scalar-relativistic LDA run on an isolated pair of neutral Ba atoms, lowest electronic state found, relative to the separate atoms (remark: not checked against measurements) finished: potential energy of interaction with the atoms 2.4 Å apart = 2.501 eV, potential energy of interaction with the atoms 2.6 Å apart = 1.018 eV, potential energy of interaction with the atoms 2.8 Å apart = 0.347 eV, potential energy of interaction with the atoms 3 Å apart = 0.034 eV, potential energy of interaction with the atoms 3.25 Å apart = -0.136 eV